Calculated properties

## InO (#139), at 2 GPa
PBEsol results
average volume per atom: 17.6 Å³ per atom

## LuLiS2 (#166)
PET-OMat-S (machine-learned potential) results
average volume per atom: 19.5 Å³ per atom

## TiTl2Br6 (#12), on the lattice of Tl2ZrBr6
r2SCAN results
remark: without LO-TO splitting
ω_max(Γ): 246 cm⁻¹

## In2RbCsO2 (#8)
HSE06 results
B0: 21 GPa